Calculated properties

DFT-r2SCAN predicts that orthorhombic LiNiCuIn (space group Pmmm) has a net magnetic moment μ of 0.00 Bohr magnetons per atom. DFT-r2SCAN gives orthorhombic Ni₂SiP (space group Pnma) (spin-restricted) a density ρ of 5.93 g cm⁻³, a cohesive energy (E_coh) of 4.74 eV/atom and an electronic density of states at the Fermi level N(E_F) of 0.498 per eV per atom. DFT-r2SCAN gives monoclinic CoNi₃Si₄ (space group P2₁/m) a rigidity modulus of 90 GPa and an E of 233 GPa. r2SCANh predicts that triclinic BiCu₁₅CdZn₈Ge₇S₃₂ (space group P1) has a volume per atom of 19.1 Å³ per atom. DFT-r2SCAN gives triclinic S₆O₁₇ (space group P1) a net magnetic moment μ of 0.00 Bohr magnetons per atom. DFT-r2SCAN gives the (0001) surface of BiMgO3 (space group R3) a surface energy per unit area of 0.58 J/m2. DFT-r2SCAN gives a neutral O vacancy in K2NiF4-type Ca2SiO4 (space group I4/mmm) (O-rich) a ΔE_f of 6.45 eV. DFT-r2SCAN gives hexagonal Ba₃Ca₄H₁₂BrCl (space group P6̄) a bulk modulus B_0 of 40 GPa.